[MS2] rock-salt YN (Fm-3m), -0.75% uniaxial strain parallel to [001]: computed band gap = 0.3 eV; vs expt.: unstrained YN (Fm-3m): band gap = 1.5 eV